DFT results

Task: estimate the BEEF-vdW on rev-vdW-DF2 geometries result for an ordered monolayer of the carboxylic acid C19H38O2 (R-COOH → RCOO* + H*, R = octadecyl, H* on a surface anion) on bare tetragonal SrTiO3(001), SrO-ended (4.95 molecules per square nanometre, with 3 in the computational cell) (remark: this kind of calculation missed its lab check; such changes were mostly too negative).
Answer: work function change upon coating (vacuum level shift, no band bending) 2.18 eV

Q: What does optB88-vdW on rev-vdW-DF2 geometries give for an ordered monolayer of the silanetriol C4H12O3Si (O-H* + R-Si(OH)3 → O-Si(OH)2R* + H2O, R = butyl) on hydroxylated monoclinic ZrO2(-111) at a bridging-OH density of 4.5 nm⁻² (4.51 molecules per square nanometre, with 2 in the computational cell) (remark: this kind of calculation missed its lab check; such changes were mostly too negative; the silanes aren't cross-linked; includes a rearrangement of the surface)?
A: The work function change upon coating (vacuum level shift, no band bending) is -0.05 eV.

Task: estimate the r²SCAN+rVV10 on rev-vdW-DF2 geometries result for an ordered monolayer of the sulfonic acid C8H18O3S (R-SO3H → RSO3* + H*, R = octyl, H* on a surface anion) on bare rutile TiO2(110) (5.23 molecules per nm², 2 per cell) (remark: this kind of calculation missed its lab check; sensitive to the slab's thickness; such changes were mostly too negative; not every molecule is bonded to the surface; protons moved, so the layer isn't quite the equation's product).
Answer: work function change upon coating (vacuum level shift, no band bending) -0.94 eV

Task: estimate the BEEF-vdW on rev-vdW-DF2 geometries result for an ordered monolayer of the thiol C11H22S (R-SH → RS* + ½ H2, R = undec-10-enyl) on clean RuAl(110) surface (5.32 molecules per square nanometre, with 2 in the computational cell) (remark: this kind of calculation missed its lab check; r2SCAN+rVV10's magnetism here may be an artefact; such changes were mostly too negative).
Answer: work-function modification Δϕ due to the coating -0.95 eV

Task: estimate the optB88-vdW on rev-vdW-DF2 geometries result for an ordered monolayer of the thiol C11H24S (R-SH → RS* + ½ H2, R = undecyl) on clean NiAl(110) surface (4.33 molecules per square nanometre, with 1 in the computational cell) (remark: this kind of calculation missed its lab check; such changes were mostly too negative; noisy by about 0.05 eV).
Answer: work-function modification Δϕ due to the coating -1.20 eV

Task: estimate the rev-vdW-DF2 result for an ordered monolayer of the silanetriol C12H28O3Si (O-H* + R-Si(OH)3 → O-Si(OH)2R* + H2O, R = dodecyl) on Si(111), with one OH on each top Si atom (3.91 molecules per square nanometre, with 2 in the computational cell) (remark: this kind of calculation missed its lab check; such changes were mostly too negative; the silanes aren't cross-linked).
Answer: work function change upon coating (vacuum level shift, no band bending) 0.62 eV

Q: What does r²SCAN+rVV10 on rev-vdW-DF2 geometries give for an ordered monolayer of the aminosilane C8H21NSi (O-H* + R-SiMe2(NMe2) → O-SiMe2R* + HNMe2, R = butyl) on hydroxylated rutile SnO2(110), with 4.7 terminal OH and 4.7 bridging OH per nm² (3.11 molecules per square nanometre, with 2 in the computational cell) (remark: this kind of calculation missed its lab check; sensitive to the slab's thickness; such changes were mostly too negative)?
A: The work function change upon coating (vacuum level shift, no band bending) is -0.38 eV.

Q: What does optB88-vdW on rev-vdW-DF2 geometries give for an ordered monolayer of the alkyne C14H26 (R-C≡CH → RCC* + ½ H2, R = dodecyl) on bare Rh(111) (4.6 molecules per nm², 2 per cell) (remark: this kind of calculation missed its lab check; such changes were mostly too negative; noisy by about 0.05 eV)?
A: The work-function modification Δϕ due to the coating is -1.43 eV.

Q: What does r²SCAN+rVV10 on rev-vdW-DF2 geometries give for an ordered monolayer of the phosphonic acid C18H39O3P (R-PO(OH)2 → RPO3H* + ½ H2, R = octadecyl) on bare Al(111) (4.84 molecules per nm², 1 per cell) (remark: this kind of calculation missed its lab check; such changes were mostly too negative; a thicker slab binds a little more weakly)?
A: The work-function modification Δϕ due to the coating is -2.23 eV.

Q: What does rev-vdW-DF2 give for an ordered monolayer of the carboxylic acid C13H23F3O2 (R-COOH → RCOO* + ½ H2, R = 12,12,12-trifluorododecyl) on bare Pt(111) (5 molecules per nm², 1 per cell) (remark: this kind of calculation missed its lab check; such changes were mostly too negative)?
A: The work-function modification Δϕ due to the coating is -0.34 eV.

Task: estimate the optB88-vdW on rev-vdW-DF2 geometries result for an ordered monolayer of the carboxylic acid C5H10O2 (R-COOH → RCOO* + ½ H2, R = butyl) on bare Ir(111) (3.93 molecules per nm², 1 per cell) (remark: this kind of calculation missed its lab check; such changes were mostly too negative; noisy by about 0.05 eV).
Answer: work-function modification Δϕ due to the coating -1.99 eV

Task: estimate the r²SCAN+rVV10 on rev-vdW-DF2 geometries result for an ordered monolayer of the thiol C11H22S (R-SH → RS* + ½ H2, R = undec-10-enyl) on bare Ni(111) (5.5 molecules per nm², 2 per cell) (remark: this kind of calculation missed its lab check; such changes were mostly too negative).
Answer: work-function modification Δϕ due to the coating -1.28 eV

Q: What does optB88-vdW on rev-vdW-DF2 geometries give for an ordered monolayer of the phosphonic acid C12H27O3P (R-PO(OH)2 → RPO3H* + H*, R = dodecyl, H* on a surface anion) on clean h-La2O3(0001) surface (4.99 molecules per square nanometre, with 2 in the computational cell) (remark: this kind of calculation missed its lab check; such changes were mostly too negative; protons moved, so the layer isn't quite the equation's product; includes a rearrangement of the surface)?
A: The work function change upon coating (vacuum level shift, no band bending) is -0.17 eV.

Task: estimate the r²SCAN+rVV10 on rev-vdW-DF2 geometries result for an ordered monolayer of the sulfonic acid C10H5F17O3S (R-SO3H → RSO3* + ½ H2, R = 1H,1H,2H,2H-perfluorodecyl) on Ta(110) (clean surface) (2.61 molecules per square nanometre, with 1 in the computational cell) (remark: this kind of calculation missed its lab check; such changes were mostly too negative).
Answer: work-function modification Δϕ due to the coating -1.92 eV

Q: What does BEEF-vdW on rev-vdW-DF2 geometries give for an ordered monolayer of the thiol C8H18S (R-SH → RS* + ½ H2, R = octyl) on W(110) (clean surface) (3.54 molecules per square nanometre, with 1 in the computational cell) (remark: this kind of calculation missed its lab check; such changes were mostly too negative)?
A: The work-function modification Δϕ due to the coating is -1.72 eV.

Q: What does BEEF-vdW on rev-vdW-DF2 geometries give for an ordered monolayer of the amine C10H6F17N (R-NH2 → RNH2*, R = 1H,1H,2H,2H-perfluorodecyl) on Ti(0001) (clean surface) (2.69 molecules per square nanometre, with 1 in the computational cell) (remark: this kind of calculation missed its lab check; r2SCAN+rVV10's magnetism here may be an artefact; such changes were mostly too negative; without spin, though the layer may be magnetic)?
A: The work-function modification Δϕ due to the coating is -1.03 eV.